{"formula": "FeLiP", "sg": "P4/nmm", "case": "chlorine-on-phosphorus substitution, 1 in 8", "xc": "DFT-PBEsol", "DOS within ~0.4 eV of EF [states/eV per atom]": 0.419}
{"formula": "TaSi3C4", "sg": "Cm", "xc": "optB88-vdW", "DOS within ~0.4 eV of EF [states/eV per atom]": 0.297}
{"formula": "ordered TiGa0.5Al0.5", "sg": "Pmmm", "case": "tantalum-on-titanium substitution, under +1% of biaxial strain in the (001) plane ({100} on the underlying tetragonal axes), 6.25% Ta", "xc": "DFT-PBE", "cell length a [angstrom]": 2.853, "cell parameter along the b axis [angstrom]": 4.070, "c-axis length [angstrom]": 5.582, "average bond length at the dopant site (12 nearest neighbors) [angstrom]": 2.847, "change in cell volume per atom [%]": 0.219}
{"formula": "Pt2Ni2GeSi3", "sg": "Pm", "case": "neutral Si vacancy (next to 4 Ni and 1 Pt), 32-atom cell", "xc": "DFT-r2SCAN", "DOS within ~0.4 eV of EF [states/eV per atom]": 0.246}